VZrHfN₃ [#156], on the lattice of HfZrTiN3 | mBEEF | density of states within about 0.2 eV of the Fermi level: 0.501 states/eV per atom